First-principles data

compound & symmetry & case & method & remark & result \\
\hline
Zr$_{8}$C$_{4}$O & P-4m2, tetragonal & neutral missing zirconium atom (site 1 of 4), 26-atom supercell & optB88-vdW & - & DOS within ~0.4 eV of E$_{F}$ 0.563 states/eV per atom \\
disodium cyanamide (Na$_{2}$CN$_{2}$) & C2/m, monoclinic & (010) facet, 19.8 Å thin film & DFT (PBEsol) & - & E$_{surf}$ 0.31 J m-2 \\
RbNaO & P4/nmm & neutral Na vacancy, 24-atom cell, from the pure elements & mBEEF & doubtful: it includes the strain energy of another functional's geometry & formation energy E$_{f}$ 2.24 eV \\
Cs$_{2}$GeF$_{2}$Br$_{4}$ & I4/mmm, tetragonal & - & HSE06 hybrid DFT & - & crystal density 3.782 g/cm^3; mean distance to the closest neighbouring atom 2.541 Å; lattice parameter along the a axis 7.607 Å; unit-cell parameter c 10.56 Å; average distance from Br to the nearest atom 2.483 Å \\
Zr4AsN2S & P-6m2 & (11-20) surface, 5.1 Å film & DFT (PBEsol) & - & calculated E$_{g}$ 0.00 eV \\
Co$_{7}$Ir & Fm-3m, cubic & cobalt-site copper (next to 12 Co), 1 in every 28 substituted & r2SCAN meta-GGA & - & DOS within ~0.4 eV of E$_{F}$ 0.753 states/eV per atom; degree of spin polarisation around E$_{F}$ -62.50 %; net spin magnetic moment per cell 54.46 μ_B; maximum local spin moment 1.967 μ_B \\
Pt$_{4}$Ta & I4/m, tetragonal & (001) facet, 11.7 Å thin film & HSE06 hybrid DFT & - & work function 5.06 eV \\
In$_{8}$Co & P-62m, hexagonal & (10-10) facet, 6.7 Å thin film & DFT-LDA & doubtful: it includes the strain energy of another functional's geometry & E$_{surf}$ 0.67 J m-2 \\
In2GaAlN4 & P-42m, tetragonal & neutral V_Ga, 32-atom cell & SOGGA & - & net spin magnetic moment per cell 3.001 μ_B; maximum local spin moment 0.393 μ_B \\
Ir$_{5}$Ta$_{4}$Hf & P4/mmm, tetragonal & (110) facet, 8.1 Å thin film & HSE06 hybrid DFT & - & calculated E$_{g}$ 0.00 eV \\
WTa & Fd-3m, cubic & (311) facet, 5.8 Å thin film & HSE06 hybrid DFT & - & calculated E$_{g}$ 0.00 eV \\
La$_{5}$B$_{2}$N$_{4}$O$_{2}$ & P-1, triclinic & neutral missing lanthanum atom (6-fold site), 26-atom supercell & HSE12s & - & DOS within ~0.4 eV of E$_{F}$ 0.124 states/eV per atom \\
HCdOF & Pmn2$_{1}$, orthorhombic & (100) facet, 12.1 Å thin film & DFT (PBEsol) & - & calculated E$_{g}$ 2.05 eV \\
FeZr$_{3}$ & P4/mmm, tetragonal & - & EAM (force field) & - & isotropic shear modulus μ (Hill approximation) 37.47 GPa; aggregate Young's modulus Y (VRH) 101.3 GPa; elastic modulus C$_{11}$ 151.2 GPa; elastic modulus C$_{12}$ 87.11 GPa; elastic modulus C$_{13}$ 107.0 GPa; elastic modulus C$_{33}$ 123.5 GPa \\
Ti3WAl2C2 & P3m1 & neutral Al-on-C antisite (next to 6 Ti), 32-atom cell & HSE06 hybrid DFT & - & DOS within ~0.4 eV of E$_{F}$ 0.332 states/eV per atom \\
Cu$_{3}$Si$_{2}$ & R-3m, rhombohedral & - & DFT (PBEsol) & - & DOS within ~0.4 eV of E$_{F}$ 0.285 states/eV per atom \\